[DFT-r2SCAN] Zr substituting for Al at the Σ5 (310)[001] symmetric tilt grain boundary in CsCl-type NiAl, substituting for Al 1.3 Å from the boundary plane, one solute atom per 0.78 nm² (remark: not checked against measurements): segregation energy from a substitutional site in bulk NiAl (negative if bound) = -0.10 eV
[RPBE] S-for-Al substitution at the coincidence-site-lattice interface of NiAl(110) with O-terminated α-quartz SiO₂(0001), 1.74 nm² of interface per solute atom, surface cell ratio 15:8, relative rotation 30°, residual SiO₂ strain 2.9% / 0.8% (remark: not checked against measurements; an idealized interface, with no sites tried inside the SiO2; the partner has distorted; a lower, rearranged form isn't counted; the solute relaxes over 1 Å off that site): segregation energy from a substitutional site in bulk NiAl (negative if bound) (most stable site) = -2.41 eV